{"compound": "TaCl₂/ε-TaN(10-11) (N-terminated surface)", "method": "rev-vdW-DF2", "shortest bond from adsorbate Ta to surface N [Å]": 1.95, "shortest bond from adsorbate Ta to surface Ta [Å]": 2.76, "shortest bond from adsorbate Cl to surface Ta [Å]": 2.50, "longest Ta-Cl bond length within the adsorbate [Å]": 2.48}